DFT results

We ran PET-OMat-S (machine-learned potential) on Be4Hg3S3Te4 (R3m) and found that its E_f is -0.3 eV atom⁻¹.
When Zr6PdSe2 (P-62m) is calculated with HSE06, the E_f is -0.8 eV atom⁻¹.